DFT results

Within HSE06 hybrid DFT, the V_{In}[0] defect (5-fold site) in tetragonal Sr2CaPd4In3 intermetallic (P-4m2) (simulation box of 30 atoms) is found to have a density of electronic states g(E) within roughly 0.4 eV on either side of the Fermi level of 0.419 states/eV per atom.
A (100)-oriented film of Co3Pt4Ni2 intermetallic (slab thickness of about 8 Å, indexed in the ordered cell, Pt atoms nearest the surface replaced with Cu) was studied in DFT (PBEsol), where its mean NN distance equals 2.455 Å, its separation of the outermost nuclei along the surface normal equals 6.214 Å and its nearest-neighbor distance between a substituted site and the rest of the film equals 2.463 Å.
elpasolite-type FeLiK2F6 was studied in r2SCAN meta-GGA, where its unit-cell parameter a equals 7.984 Å.
Within LDA (VWN), the (100) surface of YScSi (I4/mmm) (8.3 Å film) is found to have a density of electronic states g(E) within roughly 0.2 eV on either side of the Fermi level of 1.468 states/eV per atom.